Calculations on a silicon-on-nitrogen antisite defect in β-silicon nitride (nitrogen site having 3 silicon neighbours, mean distance 1.73 Å, excess of spin-up over spin-down worth 1 μB at charge 0 and 0 μB at charge -1, charge -1 relaxed to a metastable form) with DD-r2SCAN (remark: one charge is never the lowest (negative U)) yield a (0/-1) thermodynamic transition level above the valence band edge of 4.85 eV and a (0/-1) thermodynamic transition level below the conduction band edge of 2.10 eV.